DFT results

adatom of Al on free-standing puckered monolayer GeSe | r²SCAN+rVV10 with spin–orbit coupling (remark: the same atoms are lower as another defect; such values missed their lab check) | transition level above valence band (+1/0) 0.86 eV | transition level below conduction band (+1/0) 0.71 eV | transition level relative to the vacuum level (+1/0) -4.11 eV | transition level above valence band (0/-1) 1.03 eV | transition level below conduction band (0/-1) 0.53 eV | transition level relative to the vacuum level (0/-1) -3.94 eV
an O vacancy holding one H in amorphous In-W oxide (In:W = 5:1) | HSE06 (relaxed in HSE06) (remark: a learned potential made the glass; not checked against measurements; only 6 of 12 sites gave a value) | standard deviation over sites of the reaction energy per H of filling the vacancy from H2 gas (charge +2 when empty and +1 when filled, Fermi level at the conduction band minimum) 0.31 eV